Li2InAlSe3S in #1 was studied in HSE (remark: doubtful: it includes the strain energy of another functional's geometry), where its mixing energy relative to Li2InAlSe4 and Li2InAlS4 in the I-4 structure equals 2.791 meV atom⁻¹.